Calculated properties

## Ce2 Cl2 F1 N1 (space group Ibam)
r2SCAN+U results
average electron effective mass: 1.30 mₑ

## Mo1 N2 Zn1 (space group P6_3/mmc)
r2SCAN meta-GGA results
⟨V_Bader⟩(Zn): 8.3 Å³
⟨V_Bader⟩(Mo): 10.6 Å³
⟨V_Bader⟩(N): 10.1 Å³